DFT results

electron-induced dipolar dissociation of gaseous TaCl2(OH) into Cl⁻ and TaCl(OH)⁺ by CCSD(T)//ωB97X-D3(BJ) (remark: not checked against measurements; a ground state's spin is unsure) -> minimum energy thermochemically required for the reaction at 0 K 8.68 eV